Simulation summary

Calculations on La₄Te₂Se₂H₃F in No. 8 with optB86b-vdW (remark: doubtful: it includes the strain energy of another functional's geometry) yield an energy of mixing from La2TeSeH2 and La2TeSeF2 in the P-6m2 structure of 3.278 meV/atom.
Calculations on La₂TeSeHF in No. 44 with DFT-LDA (remark: doubtful: it includes the strain energy of another functional's geometry) yield an energy of mixing from La2TeSeH2 and La2TeSeF2 in the P-6m2 structure of 6.122 meV/atom.